First-principles data

Task: estimate the PBE result for SrYGaO4 (I4mm, #107) (at 12 GPa).
Answer: average electron effective mass 0.56 m_e

Q: What does PBEsol give for ScNbO4 (Cmmm) (on the lattice of YNbO4)?
A: The average electron effective mass is 0.91 m_e.

Q: What does LDA give for a nanosheet of V2MoO8?
A: The average electron effective mass is 0.92 m_e.

Task: estimate the PBE result for ZrSi7C8 (P3m1, #156).
Answer: average electron effective mass 0.96 m_e

Task: estimate the PBEsol result for RbLuPI (R3m, #160) (at 4 GPa).
Answer: average electron effective mass 0.63 m_e

Q: What does PBEsol give for ScPb2NbO6 (P4/mmm, #123) (remark: doubtful)?
A: The average electron effective mass is 0.43 m_e.

Q: What does PBE give for a sheet of HfS2 (+1.5% biaxial strain in its plane)?
A: The average electron effective mass is 0.47 m_e.

Task: estimate the r2SCAN+D4 result for LiOH (P4/nmm, #129).
Answer: average electron effective mass 0.67 m_e

Task: estimate the PBE result for Na4ZrCO6 (C2) (+1.5% biaxial strain in the (010) plane).
Answer: average electron effective mass 0.59 m_e

Q: What does PBEsol give for Ca2SrP2O8 (R-3m, #166) (+3.6% uniaxial strain along [0001])?
A: The average electron effective mass is 1.43 m_e.

Q: What does r2SCAN+D3(BJ) give for NbCl5 (I4/m, #87)?
A: The average electron effective mass is 1.35 m_e.

Task: estimate the PBEsol result for Au8O3S (P-42m, #111).
Answer: average electron effective mass 0.60 m_e

Q: What does mBJ give for GaBN2 (P3m1)?
A: The average electron effective mass is 0.40 m_e.

Q: What does GFN1-xTB (tight binding) give for B3N2P (Imm2)?
A: The average electron effective mass is 0.65 m_e.

Task: estimate the rSCAN result for GaBP2 (P-6m2, #187).
Answer: average electron effective mass 0.36 m_e

Q: What does rev-vdW-DF2 give for HfPtS4 (P2/m) (-2.4% biaxial strain in the (100) plane)?
A: The average electron effective mass is 0.42 m_e.

Q: What does PBE give for Ga2AlP3 (P3m1, #156)?
A: The average electron effective mass is 0.37 m_e.

Task: estimate the PBEsol result for NaCrO2 (C2/m, #12).
Answer: average electron effective mass 1.62 m_e

Task: estimate the PBE result for ScInGaN3 (P3m1, #156) (-0.8% biaxial strain in the (10-10) plane).
Answer: average electron effective mass 0.17 m_e

Q: What does PBE+D3(BJ) give for In4Se3S (P3m1)?
A: The average electron effective mass is 0.08 m_e.

Task: estimate the PBEsol result for MgLa2ZrO6 (P2_1/c, #14) (remark: doubtful).
Answer: average electron effective mass 1.41 m_e

Q: What does optB88-vdW give for CdSnO2 (P2_1/m, #11) (at 2 GPa)?
A: The average electron effective mass is 0.40 m_e.

Task: estimate the PBEsol result for BaCd2P2 (P-3m1, #164).
Answer: average electron effective mass 0.06 m_e

Q: What does rev-vdW-DF2 give for ordered SnS0.5Se0.5 (Pmn2_1, #31) (+1% uniaxial strain along [001])?
A: The average electron effective mass is 0.19 m_e.

Task: estimate the LDA (VWN) result for ZrSiC2 (P6_3mc, #186).
Answer: average electron effective mass 0.48 m_e

Task: estimate the PBEsol result for MgHf2O5 (Cmcm, #63) (-1% biaxial strain in the (010) plane).
Answer: average electron effective mass 0.50 m_e

Task: estimate the PBEsol result for MgCdZn2O4 (P3m1, #156) (+0.75% biaxial strain in the (0001) plane).
Answer: average electron effective mass 0.14 m_e

Task: estimate the optB88-vdW result for GaAl7As4Sb4 (Cm) (+3% biaxial strain in the (100) plane, other dimensions held).
Answer: average electron effective mass 0.08 m_e

Task: estimate the PBEsol result for ZrGe2N4 (R3m).
Answer: average electron effective mass 0.15 m_e

Q: What does PBE give for Ba3Ti2SnO9 (Cmmm, #65) (-2% biaxial strain in the (001) plane) (remark: doubtful)?
A: The average electron effective mass is 1.52 m_e.

Task: estimate the PBEsol result for BaCa2Sn3O9 (P4/mmm, #123).
Answer: average electron effective mass 0.20 m_e

Q: What does LDA give for SnPtS4 (P3m1, #156)?
A: The average electron effective mass is 0.53 m_e.